Task: estimate the HSE06 (relaxed in HSE06) result for an intact O2 molecule in the interstitial space of amorphous In–Ga–Zn oxide (In/Ga/Zn = 5/1/3) (remark: a learned potential made the glass; not checked against measurements, and a related check on crystals missed).
Answer: site-to-site spread (1σ) in the 0/-1 transition level for sites next to voids 0.36 eV